Cu₂TlInSe₄ in P222₁, No. 17, 2 + 2 superlattice
functional: MS-B86bl
remark: doubtful: it includes the strain energy of another functional's geometry
formation energy: -0.26 eV/atom

YLuBiO₂ in Cmmm, No. 65, 1 + 1 superlattice
functional: PBEsol
formation energy: -2.75 eV/atom

Co₂Cu₃Pd₃ in Pmmm, No. 47, 1 + 1 superlattice
functional: HSE06
remark: doubtful: it relaxed to a cell whose proportions differ from the given one's by over 8%
formation energy: -0.23 eV/atom

KGdS₂ in R3̄m, No. 166
functional: mBEEF
remark: doubtful: it includes the strain energy of another functional's geometry
formation energy: -2.09 eV/atom

HfTaSi in Pnma, No. 62
functional: r²SCAN+rVV10
formation energy: -0.75 eV/atom

Na₂ZnFeF₆ in Amm2, No. 38, 2 + 2 superlattice
functional: r²SCAN
remark: doubtful: it includes the strain energy of another functional's geometry
formation energy: -2.66 eV/atom

SrCoPdGa in Pmm2, No. 25, 1 + 1 superlattice
functional: PBEsol
formation energy: -0.34 eV/atom

HfTiCo2B6 in C2/m, 2 + 2 superlattice
functional: r²SCAN+rVV10
formation energy: -0.72 eV/atom

La2CoNi in P-6m2, 2 + 2 superlattice
functional: PBEsol
formation energy: -0.18 eV/atom

Li2Au2SeS in Amm2, 1 + 1 superlattice
functional: PET-OMAD-S (machine-learned potential)
formation energy: -0.60 eV/atom

ScCu₂ in Imma, No. 74
functional: PBEsol
formation energy: -0.23 eV/atom

YNiPtB₂C in Cmme, No. 67, 1 + 1 superlattice
functional: r²SCAN+rVV10
formation energy: -0.66 eV/atom

Cu₂CdGeSe₂S₂ in Fmm2, No. 42, 1 + 1 superlattice
functional: PET-OMAD-S (machine-learned potential)
formation energy: -0.38 eV/atom

Ti₄InPb in C2/m, No. 12, 2 + 2 superlattice
functional: LDA
remark: doubtful: it includes the strain energy of another functional's geometry
formation energy: -0.13 eV/atom

Hf2Sn in I4/mmm
functional: r²SCAN
formation energy: -0.33 eV/atom

Zr₂Ti₂Mn₃Rh in P4/mmm, No. 123, 4 + 4 superlattice
functional: PBEsol
remark: doubtful: it relaxed to a cell whose proportions differ from the given one's by over 8%
formation energy: -0.34 eV/atom

MoNi₃Pd₄ in P4̄m2, No. 115
functional: AM05
remark: doubtful: it includes the strain energy of another functional's geometry
formation energy: 0.01 eV/atom

NbWIr₆ in P3̄m1, No. 164, 2 + 2 superlattice
functional: rSCAN
remark: doubtful: it includes the strain energy of another functional's geometry
formation energy: -0.51 eV/atom

chalcopyrite ZnSiSb₂
functional: PBEsol
formation energy: 0.06 eV/atom

SrIrRhB₂ in P2/c, No. 13, 2 + 2 superlattice
functional: r²SCAN
formation energy: -0.69 eV/atom

ordered ZrCuSn₀.₅Si₀.₅P in P4̄m2, No. 115
functional: PET-MAD-S 1.6 (machine-learned potential)
formation energy: -0.67 eV/atom

Ir₂NiPtCu₆ in Pm, No. 6
functional: HSE06
remark: doubtful: it includes the strain energy of another functional's geometry
formation energy: 0.02 eV/atom

Y₄Ru₂Zn₂BC in P4/mmm, No. 123, 1 + 1 superlattice
functional: MACE-MPA-0 (machine-learned potential)
formation energy: -0.34 eV/atom

ordered Ba₀.₅Ca₀.₅Mg₀.₇₅Cd₀.₂₅ in Fmmm, No. 69, 1 + 1 superlattice
functional: mBEEF
remark: doubtful: it includes the strain energy of another functional's geometry
formation energy: -0.08 eV/atom

TiNbCoNiCu₂ in P3̄m1, No. 164, 2 + 2 superlattice
functional: PBEsol
formation energy: -0.09 eV/atom

Ir₃NiAu in P2/m, No. 10, 1 + 1 superlattice
functional: r²SCAN
formation energy: 0.19 eV/atom

Zr2CuRh in Cmmm, 1 + 1 superlattice
functional: PBEsol
formation energy: -0.45 eV/atom

Mg₂CoCd₃ in R3̄m, No. 166
functional: MACE-MPA-0 (machine-learned potential)
formation energy: 0.08 eV/atom

MoO₃ in P6₃, No. 173
functional: LDA
remark: doubtful: it includes the strain energy of another functional's geometry
formation energy: -2.25 eV/atom
measured: MoO3 (Pnma): formation enthalpy -755.3 kJ/mol, or -1.957 eV/atom (298 K)

BaPdRuSiGe in C222, No. 21, 1 + 1 superlattice
functional: rMS-RPBEl
formation energy: -0.61 eV/atom

Y₆AsPTe₄ in P2₁/m, No. 11, 2 + 2 superlattice
functional: MACE-MPA-0 (machine-learned potential)
formation energy: -1.48 eV/atom

ZrCrV₄C₂ in C2/m, No. 12, 2 + 2 superlattice
functional: TM
remark: doubtful: it includes the strain energy of another functional's geometry
formation energy: -0.28 eV/atom